## chalcopyrite silver indium telluride, Mn substitutional on Ag, 1 in 8
DFT-LDA results
remark: doubtful: the moment doesn't fit the electron count, so bands are partly filled on this k-mesh
net spin moment of the cell: 4.221 μB
largest spin moment on one atom: 4.450 μB

## RbCsTe3 [No. 36]
DFT-LDA results
remark: doubtful: it includes the strain energy of another functional's geometry
energy of formation: -0.71 eV/atom

## BeHgZn2S4 [R3m], (11-20) surface, 7.5 Å film
r2SCAN meta-GGA results
surface energy: 0.32 J/m2

## Sc2Te [No. 139]
vdW-DF-cx results
density of states within about 0.4 eV of the Fermi level: 0.952 states/eV per atom

## Al4Mg8Ba [No. 139], neutral missing Mg atom (10-fold site), 52-atom cell, from the pure elements
HSE06 hybrid DFT results
remark: doubtful: it includes the strain energy of another functional's geometry
defect formation energy: 0.90 eV

## AgUBa3S6 [No. 167], Zn substitutional on Ag, 1 in 4
r2SCAN meta-GGA results
net spin moment of the cell: 5 μB
largest spin moment on one atom: 1.435 μB

## Ir2Ti2Mg, (101)-oriented slab, about 11 Å thick (on the ordered crystal's own axes)
optPBE-vdW results
work function: 3.98 eV

## YF3 (yttrium trifluoride) [No. 165], neutral Li at an interstitial site, 24-atom cell
LDA (VWN) results
net spin moment of the cell: 1 μB
largest spin moment on one atom: 0.163 μB

## GaTaO4 (gallium tantalate) [No. 30], (110)-oriented surface, 8.5 Å film
DFT (PBEsol) results
ionization energy: 8.34 eV

## GeSi4O10 [F222], neutral O vacancy (site 1 of 3), 30-atom cell
HSE06 hybrid DFT results
theoretical widest gap near the Fermi level: 5.679 eV
theoretical gap between filled and empty levels: 5.679 eV

## MgLa2 [Cmcm], (001) surface, 5.7 Å film
PBEsol+D3(BJ) results
remark: doubtful: it includes the strain energy of another functional's geometry
surface energy: 1.07 J/m2

## (110) Al2Ni2PtRu surface [No. 99], 3.9 Å film
PBEsol+DMFT results
largest lasting moment of a d shell in the paramagnet: 0.318 μB
largest instantaneous moment of a d shell: 1.555 μB
mass enhancement of the quasiparticles: 1.299